We ran PBE on Zr2SnHfO6Te2 (Fmm2) (remark: doubtful) and found that its mean density of states in a window of roughly ±0.4 eV centred on E_F is 0.152 states/eV per atom.
When W3MoTe8 (Pm) (-2% uniaxial strain along [100]) is calculated with PBE+D3(BJ), the mean density of states in a window of roughly ±0.4 eV centred on E_F is 0.286 states/eV per atom, the ΔE vs. the undeformed cell is 4.546 meV/atom and the σ (uniaxial, tension positive) is -2.797 GPa.
When PbSiGe2 (Cm) (on the lattice of SnSiGe2) is calculated with PBEsol, the mean density of states in a window of roughly ±0.4 eV centred on E_F is 0.152 states/eV per atom.
We ran PBE on TaWHf2O8 (Cmmm) (remark: doubtful) and found that its mean density of states in a window of roughly ±0.4 eV centred on E_F is 0.499 states/eV per atom.
We ran r2SCAN on TaNSe (P21/c) and found that its mean density of states in a window of roughly ±0.4 eV centred on E_F is 0.109 states/eV per atom.
When PtMn3N (R-3m) is calculated with r2SCAN, the mean density of states in a window of roughly ±0.4 eV centred on E_F is 0.754 states/eV per atom and the largest single-site spin moment (m_max) is 3.168 μB.
When Al9CuAg2 (P4/mmm) is calculated with WC, the mean density of states in a window of roughly ±0.4 eV centred on E_F is 0.358 states/eV per atom.
We ran SCAN on W2VCrN4 (Pmm2) and found that its mean density of states in a window of roughly ±0.4 eV centred on E_F is 0.515 states/eV per atom.
When TiZr6N7 (R-3m) (ε_biax = +1% in the (0001) plane) is calculated with LDA, the mean density of states in a window of roughly ±0.4 eV centred on E_F is 0.339 states/eV per atom, the ΔE vs. the undeformed cell is 3.232 meV/atom and the half-trace of the in-plane stress tensor (compression negative) is 4.608 GPa.
We ran PBEsol on NbTaHfN3 (P21/m) (uniaxial strain ∥ [100]: -1.6%) and found that its mean density of states in a window of roughly ±0.4 eV centred on E_F is 0.306 states/eV per atom, its ΔE vs. the undeformed cell is 2.868 meV/atom and its σ (uniaxial, tension positive) is -5.195 GPa.
We ran LDA on NiPd4Ti3Si8 (Pm) (uniaxial strain ∥ [100]: -1.5%) and found that its mean density of states in a window of roughly ±0.4 eV centred on E_F is 0.441 states/eV per atom.
When AlW6SiC4 (P-6m2) is calculated with PBEsol, the mean density of states in a window of roughly ±0.4 eV centred on E_F is 0.611 states/eV per atom.